Calculated properties

crystal, system, functional, remark, result
reaction Al(CH3)2* → Al(CH3)* + CH3* on Al-terminated D0₂₃-ZrAl3(110), -, optB88-vdW//rev-vdW-DF2, this method puts whole depositions too far uphill, ΔE_rxn (species adsorbed separately) -0.12 eV
the reaction SiH3I* → SiH2I* + H* on Si-terminated HfSi(210) (axes b < c < a), -, r²SCAN+rVV10//rev-vdW-DF2, not checked against measurements, ΔE_rxn (species adsorbed separately) 0.12 eV
Si(100)-(2×1) passivated with one Cl per dimer atom (two per dimer), "etch step (*Si)2(*SiCl)SiCl + Cl(g) → (*Si)2SiCl2 + *SiCl• (Cl• breaking the Si-Si dimer bond; biaxially strained by +2%), cell area 1.23 nm²", r²SCAN+rVV10, not checked against measurements; the product isn't quite the equation's; without the halogen atom's spin-orbit coupling, "lowest reaction energy found among the sites, separated reactants to product -1.89 eV"
a-SiO2 with a free-OH surface coverage of 1.4 groups/nm², "etch step (*O)2Si(OH)2 + H2O(g) → (*O)Si(OH)3 + *OH (H2O breaking the Si-O back bond, with a neighbouring group of the surface as the proton's relay; once the site has reacted with 1 H2O), surface Si with pre-reaction bonds to O of 1.61, 1.63, 1.63 and 1.64 Å, of which the 1.63 Å one breaks, lateral cell area 1.45 nm²", HSE06-D3(BJ)//r²SCAN+rVV10 with a ωB97M-V cluster correction, "not checked against measurements; one patch of a glass that a learned potential made; one site of one small amorphous model; other bonds change too; the surface is metastable, as it has a lower form", E_rxn (product minus isolated reactants) 0.46 eV
AlH(CH3)2* dissociation to AlH(CH3)* and CH3* on Al–Ir-terminated IrAl(110) with an adlayer of 3.9 Al atoms nm⁻², A = 1.02 nm², optB88-vdW//rev-vdW-DF2, this method puts whole depositions too far uphill; it may split as it lands; an adsorbed state may be short-lived, ΔE_rxn (species adsorbed separately) -1.11 eV
the reaction AlHF* → AlF* + H* on Pt(111), -, r²SCAN+rVV10//rev-vdW-DF2, this method puts whole depositions too far uphill, ΔE_rxn (species adsorbed separately) -1.64 eV
AlH(CH3)2* dissociation to AlH(CH3)* and CH3* on Al–Co-terminated CoAl(110) with an adlayer of 14.3 Al atoms nm⁻², A = 0.91 nm², r²SCAN+rVV10//rev-vdW-DF2, this method puts whole depositions too far uphill; it may split as it lands; the slab's lower magnetic state isn't used, ΔE_rxn (species adsorbed separately) -0.35 eV
"surface reaction CHOH_ads → COH_ads + H_ads on HfN(100), Hf/N termination", -, optB88-vdW//rev-vdW-DF2, not checked against measurements, ΔE_rxn (species adsorbed separately) 0.42 eV
the reaction CHCCH(CH)O* → CHCHO* + CHC* on Rh(100), -, rev-vdW-DF2, not checked against measurements, ΔE_rxn (species adsorbed separately) -0.88 eV
amorphous SrTiO3, "reaction Ti-O + HF → Ti-F + H-O of one molecule with one Ti-O bond, at one 1.8 Å bond picked as typical, with the attacked Ti bonded to 4 O, and the leaving O to 1 Ti and 3 Sr at angles of 109°, 114° and 124° to the bond", r²SCAN+rVV10, this method missed its lab check on reaction energies; a learned potential made the glass; other bonds change too; the search is unsure in glasses with a metal; the molecule falls apart with no barrier; the attacked bond doesn't fully break, "ΔrE relative to the infinitely separated molecule and glass, negative if exoergic -0.96 eV"
the reaction Ti(cyclo[CCHCHCHCH])Cl3* → TiCl3* + cyclo[CCHCHCHCH]* on Si-terminated C49-TiSi2(021) (axes a < c < b), -, r²SCAN+rVV10//rev-vdW-DF2, this method puts whole depositions too far uphill; the surface itself rearranges, ΔE_rxn (species adsorbed separately) 0.08 eV
glassy SiO_x at x = 1.5 (Si44O66 structural model), "reaction Si-Si + H2 → Si-H + H-Si of one molecule with one Si-Si bond, mean from a sample of 2 typical bonds", rev-vdW-DF2 on r²SCAN+rVV10 geometries, the same calculation in r2SCAN+rVV10 missed its lab check on reaction energies; the glass is a bond-switching model, "ΔrE relative to the infinitely separated molecule and glass, negative if exoergic 0.64 eV"
MgSiO3 in non-crystalline form, "reaction Si-O + H2 → Si-H + H-O of one molecule with one Si-O bond, one site chosen for a low-lying TS, bond length 1.65 Å, attacked Si neighbors: 4 O, leaving O neighbors: 1 Si + 2 Mg, angles to the bond: 93°, 113°", r²SCAN+rVV10, this method missed its lab check on reaction energies; a learned potential made the glass; other bonds change too; the search is unsure in glasses with a metal, "ΔrE relative to the infinitely separated molecule and glass, negative if exoergic 1.09 eV"
the reaction SiH* → H* + Si* on Si-terminated Mo3Si(110) precovered with 14.8 Si per nm², 1.35 nm² cell, RPBE//rev-vdW-DF2, not checked against measurements; an adsorbed state may be short-lived; the surface itself rearranges; the layer has a lower arrangement that the search missed, ΔE_rxn (species adsorbed separately) -0.05 eV
reaction AlH(CH3)2* → AlH(CH3)* + CH3* on the Al/Sc termination of Al3Sc(111) precovered by CH3 at 8.6 per nm², A = 1.16 nm², RPBE//rev-vdW-DF2, "this method puts whole depositions too far uphill; the layer rearranges into a higher form than its reference, and a lower one may exist", ΔE_rxn (species adsorbed separately) 1.85 eV
(111) face of β-PbF2, "ligand transfer F* + SiHCl(CH3)2 → Cl* + SiHF(CH3)2, which hands Cl to a top Pb atom (originally bonded to 7 F), cell area 1.35 nm²", HSE06-D3(BJ)//r²SCAN+rVV10, not checked against measurements; may include a rearrangement of the surface; other bonds change too, ΔE_rxn from the most strongly bound state found to the separated products 0.70 eV